Computed values

La2TeSeO6F2 in P1, #1 | r²SCAN | hole mass (harmonic mean over directions): 2.270 m_e | highest zone-centre vibration of the computed cell: 832.2 cm⁻¹ | energy of mixing from LaSeO3F and LaTeO3F in the P-1 structure: -0.301 meV/atom
PbZn3S2Se2 in Cmm2, #35 | PBEsol+D3 | hole mass (harmonic mean over directions): 0.695 m_e
CsRbSrSe2O8 in R3m, #160 | WC (remark: doubtful) | hole mass (harmonic mean over directions): 4.000 m_e
KRbCdFCl3 in Imm2 | LDA | hole mass (harmonic mean over directions): 1.037 m_e
Rb2V2Br5Cl in Amm2 | HSE03 (remark: not the ground state; doubtful) | hole mass (harmonic mean over directions): 3.565 m_e
MgAs2O6 in P-31m, #162 | LDA (remark: doubtful) | hole mass (harmonic mean over directions): 2.945 m_e
SbAsO4 in I41/a | rev-vdW-DF2 | hole mass (harmonic mean over directions): 1.046 m_e
CsKSe in P4/nmm, #129 | MVS | hole mass (harmonic mean over directions): 1.894 m_e